| formula | system | functional | remark | result |
|---|---|---|---|---|
| single indium adatom at a close-packed step of Rh(100) | - | transition-state theory on PBEsol | the same calculation in r2SCAN+rVV10 missed its lab check on barriers | rate per path of hopping on the terrace (25 °C) 1100 s⁻¹; rate per path of hopping on the terrace (100 °C) 87000 s⁻¹; rate per path of hopping on the terrace (250 °C) 1.3e+07 s⁻¹; rate per path of hopping on the terrace (400 °C) 2.1e+08 s⁻¹ |
| wurtzite GaN | complex of a fluorine interstitial defect and a manganese substitutional on gallium (F_i–Mn_Ga), charge +1, spin 1, about Cs symmetry, nucleus: N with 1 Mn at 1.90 Å and 3 Ga at 1.97 to 2.10 Å, 1.9 Å from the atom with the most spin, mean of 2 alike | HSE06 | may be spin-contaminated | principal ¹⁴N hyperfine value (smallest in size) 0.75 MHz; principal ¹⁴N hyperfine value (middle in size) 2.07 MHz; principal ¹⁴N hyperfine value (largest in size) -14.1 MHz; core-polarization part of the isotropic ¹⁴N hyperfine coupling 5.87 MHz |
| reconstructed adsorbate-free β-Si3N4(0001) | one impact of a neutral 35 eV Ar atom, incident along the normal, aimed at a point 0.1 Å from the middle of the widest gap between the top atoms, on a line that passes 0.24 Å from N 1.7 Å below the top and 1.54 Å from Si 1.9 Å below the top, slab at 0 K, depths below the host's highest atom, negative above it | r2SCAN molecular dynamics | one trajectory, not a mean | depth of the projectile (at 1 fs) -1.67 Å; depth of the projectile (at 6 fs) -1.02 Å; depth of the projectile (at 11.1 fs) -0.37 Å; depth of the projectile (at 16.6 fs) 0.27 Å; depth of the projectile (at 17.9 fs) 0.39 Å; depth of the projectile (at 25.7 fs) 0.93 Å |
| hydroxylated α-Al2O3(0001) surface with 15.3 bridging OH groups per nm² | band of the antisymmetric Al-O stretch of O bonded to two Al and Hf (mixed with the skeletal bend at Hf bonded to Cl and three O; 3 modes per cell) at the reacting site after the step O-H* + (O)2HfCl2* → (O)3HfCl* + HCl (earlier: HfCl4 binds at O-H and loses Cl as HCl, then the grafted group loses Cl as HCl to another O-H), 1.4 nm² cell | r2SCAN+rVV10 | such values missed their lab check in r2SCAN+rVV10; the product may have lower forms; less sure, as it couples to atoms that were held | harmonic wavenumber (intensity-weighted mean) 639 cm-1; harmonic wavenumber with D in place of H 636 cm-1 |
| product complex of the gas-phase ligand exchange Ir(Me-amd)(CO)2 + SiH2Cl2 → IrCl(CO)2 + SiH2ClN(C(CH3)(NCH3))(CH3) | singlet; Me-amd: N,N'-dimethylacetamidinate | PW6B95-D3(BJ)//ωB97X-D3(BJ) | not checked against measurements | enthalpy at 298 K relative to the separated reactants -73.1 kJ/mol |
| hydroxylated monoclinic HfO2(-111) surface (2.3 terminal OH/nm², 2.3 bridging OH/nm²) | N atom (in C12H30N4W; bonded to C and W, and to Hf of the surface) of reacted W(NtBu)2(NMe2)2 (turned into C12H31N4OW (with OH from the slab, on Hf and O)), coverage 0.57 per nm² | HSE06 ΔSCF on r2SCAN+rVV10 geometries | not checked against measurements; other products may be lower | core-level N 1s binding-energy shift (relative to N bonded to C and W in gaseous W(NtBu)2(NMe2)2) -0.27 eV |
| the third transition state in the aqueous cleavage of the Si-N bond of SiF3-NHSiF3 (a cluster model of silicon nitride) by HF | 3 further explicit waters, etchant at 1 mol/L, associative path; at this point: H transfer | ωB97M-V/SMD//B3LYP-D4 | - | Si-N Wiberg bond order (bond to the leaving group) 0.52; intrinsic atomic orbital charge on the central Si 1.97 e; intrinsic atomic orbital charge on the leaving N -1.13 e |
| Mo–N bond cleavage in MoO2(OH)-NHMoO2OH (a cluster model of an oxidized molybdenum nitride surface) by H3PO4 in aqueous solution | 3 further explicit waters, etchant at 1 mol/L, a path on which the metal first binds the new group | PBE0-D3(BJ)/SMD//B3LYP-D4 | this method missed its lab check; no saddle was found, so a constrained structure stands in for it; includes the metal's uptake of water; the metal may hold too few waters; forms with a further bridge, which can be much lower, were left out | Gibbs energy of the third transition state relative to the separated reactants (Mo-N breaks, 25 °C) -21.9 kJ/mol |